Calculations on HfMoSe4 in P-4m2 with DFT (PBE) yield a max. atomic spin moment m_s of 1.691 μB.